Task: estimate the r²SCAN result for TiN(001)/m-HfO2(010)/TiN(001) stack with an interstitial O (interface 1, 6.4 Å between the defect and the outermost electrode plane, in m-phase HfO2, 9.4·10¹³ cm⁻²) (remark: one site in one model; the defect moves or rebonds away from this site; includes another atom's leaving its site).
Answer: defect charge q for the Fermi level at that of the electrode -2 e, Bader electrons gained by the electrode from the defect -0.95, Bader charge of the O atom -1.33 e and d_min of the O atom (bond to Hf) 1.98 Å